LiF by DFT-LDA → static dielectric constant 8.0 [observed: static permittivity 9.27 (NaCl structure)]
Cs2AgInCl6 double perovskite in Fm-3m, at 0.5 GPa by DFT (PBE) (remark: doubtful) → static dielectric constant 10.4
B4N3P in Cm by DFT (PBEsol) → static dielectric constant 8.9
HfGe2SiO8 in P2 by DFT (PBE) → static dielectric constant 18.4
ordered Mg0.5Zn0.5O in R3m, +2.4% uniaxial deformation along [11-20], cell otherwise fixed by DFT (PBE) → static dielectric constant 8.2
HgF2 in P42/mnm by DFT (PBEsol) (remark: doubtful) → static dielectric constant 7.1
hexagonal HgO, uniaxial [1-100] strain of +0.75% by PBE+D3(BJ) (remark: doubtful) → static dielectric constant 12.1 [observed: unstrained HgO (Pnma): static permittivity 9.4 (298 K, yellow form, at 100 kHz)]
tetragonal NbKO3, (001) plane strained biaxially by -2.4% by PBE+D3(BJ) (remark: doubtful: it relaxed to a cell whose proportions differ from the given one's by over 8%) → static dielectric constant 63.7 [observed: unstrained NbKO3 (Amm2): static permittivity 1000 (single crystal, component paired with r42)]